Calculated properties

Pt-Au-Zn compound Pt$_{4}$AuZn$_{10}$ (C2/m), neutral Au-on-Pt antisite defect (site 2 of 2), relative to the pure elements, supercell of 45 atoms by r²SCAN+SOC (remark: doubtful: it includes the strain energy of another functional's geometry) => formation enthalpy 0.6 eV
Ti-Pd compound Ti$_{3}$Pd$_{5}$ (Ibam), neutral interstitial C, 32-atom cell, Pd-rich growth conditions by vdW-DF3-opt1 (remark: doubtful: it includes the strain energy of another functional's geometry) => formation enthalpy 0.1 eV
ordered Sn$_{0.25}$Si$_{0.25}$Ge$_{0.5}$ (P1), neutral Si-on-Ge antisite defect (site 6 of 8), relative to the pure elements, supercell of 32 atoms by GGA-PBEsol => formation enthalpy 0.1 eV
strontium calcium iodide Sr$_{2}$CaI$_{6}$, neutral Ca monovacancy in a sheet, relative to the pure elements, supercell of 45 atoms by r²SCAN => formation enthalpy 7.2 eV